Q: What does HSE06 on r²SCAN geometries give for an O atom (bonded to 1 In, 1 Ga and 1 Zn; 3.01 Å from the defect) at an O vacancy with one H 2.5 Å away (charge -1; as H on metal; the missing O was bonded to 2 In, 1 Ga and 1 Zn; the metals nearest to the vacant site are In at 1.6 Å, Ga at 1.7 Å, Zn at 2.3 Å, In at 2.6 Å and In at 3.5 Å) in a-In–Ga–Zn–O with cation ratio In:Ga:Zn = 2:3:1 (remark: such values missed their lab check; a learned potential made the glass; metals trap two of the electrons, and in HSE06 such forms are almost never as stable as charge +1)?
A: The ¹⁷O quadrupole coupling constant (C_Q) is 5.60 MHz.